Simulation summary

r2SCAN+rVV10 with HSE06 band edges predicts that Pm-3m SrTiO3(100) on P63/mmc CuScO2(11-20) has a valence offset (film less substrate) of -1.36 eV and a conduction offset (film less substrate) of -1.67 eV.
Measurements on the interface of GaN with SrTiO3 find a valence band offset of 0.1 eV (GaN's edge is the higher, MBE film, XPS) and a conduction band offset of 0.2 eV (GaN's edge is the higher, MBE film, XPS). r2SCAN+rVV10 with HSE06 band edges predicts that F-43m GaN(110) grown on Pm-3m SrTiO3(110) has a valence offset (film less substrate) of 1.37 eV and a conduction offset (film less substrate) of 1.03 eV.
r2SCAN+rVV10 with HSE06 band edges predicts that I41/amd HfSiO4(100) grown on Imma Zn2SnO4(001) [spinel (100)] has a valence offset (film less substrate) of -2.00 eV and a conduction offset (film less substrate) of 2.47 eV.
r2SCAN+rVV10 with HSE06 band edges gives F-43m BeTe(110) on I-42d AgGaTe2(101) a valence offset (film less substrate) of -0.27 eV and a conduction offset (film less substrate) of 1.05 eV.
r2SCAN+rVV10 with HSE06 band edges predicts that Fd-3m Ca2Ta2O7(100) grown on Fm-3m NdN(100) (remark: 4f levels left out) has a valence offset (film less substrate) of -1.57 eV and a conduction offset (film less substrate) of 1.65 eV.
r2SCAN+rVV10 with HSE06 band edges predicts that Cmc21 Y3GaO6(110) grown on P42/mnm ZnF2(101) has a valence offset (film less substrate) of 2.30 eV and a conduction offset (film less substrate) of 1.59 eV.
r2SCAN+rVV10 with HSE06 band edges predicts that P4/nmm PrOI(001) grown on Fm-3m SrO(100) (remark: 4f levels left out) has a valence offset (film less substrate) of -1.94 eV and a conduction offset (film less substrate) of -2.39 eV.
r2SCAN+rVV10 with dielectric-dependent hybrid r2SCAN band edges gives I-42d AgGaS2(110) grown on I-42d CdSiAs2(110) (remark: this method missed its lab check) a valence offset (film less substrate) of -1.03 eV and a conduction offset (film less substrate) of 0.08 eV.
In experiments on the interface of Ge with GaP, the valence band offset is 0.8 eV (in size, (110) face, amorphous Ge on GaP(110), photoemission). r2SCAN+rVV10 with dielectric-dependent hybrid r2SCAN band edges gives F-43m GaP(110) grown on Fd-3m Ge(110) a valence offset (film less substrate) of -1.13 eV.
r2SCAN+rVV10 with HSE06 band edges predicts that P42/mnm MgF2(100) grown on Fm-3m PrN(100) (remark: 4f levels left out) has a valence offset (film less substrate) of -7.77 eV and a conduction offset (film less substrate) of 1.45 eV.
r2SCAN+rVV10 with dielectric-dependent hybrid r2SCAN band edges gives F-43m CdSe(110) grown on I-42d CdSnAs2(110) (remark: not checked against measurements) a valence offset (film less substrate) of -1.03 eV and a conduction offset (film less substrate) of 0.53 eV.
r2SCAN+rVV10 with HSE06 band edges gives P-31m CaSb2O6(10-12) grown on Fd-3m C(100) a valence offset (film less substrate) of -1.89 eV and a conduction offset (film less substrate) of -2.39 eV.